Calculations on W3MoTeSe7 in Pm with PBE+D3(BJ) yield a shortest distance from Se to its first shell of neighbours of 2.504 Å and a longest distance from Se to its first shell of neighbours of 2.657 Å.

With GGA-PBEsol, we obtain for BaAl2HfO6 in R32 a hole mass (harmonic mean over directions) of 1.048 m_e.

Calculations on Ba2VNbO6 in P4/mmm with GGA-PBE yield a density of states within about 0.2 eV of the Fermi level of 0.281 states/eV per atom and a spin polarisation near the Fermi level of 54.27 %.

Calculations on NbW3Se6Te2 in Pm (uniaxial [010] strain of +0.8%) with optB88-vdW yield a volume of 23.4 Å³ per atom.